Computed values

When Cu2AuSn (Fm-3m) is calculated with PBEsol, the density of states within about 0.2 eV of the Fermi level is 0.278 states/eV per atom and the mean Fermi velocity is 10.47 10⁵ m/s.
When Mg4P2Se (P4/mmm) is calculated with LDA, the density of states within about 0.2 eV of the Fermi level is 0.426 states/eV per atom.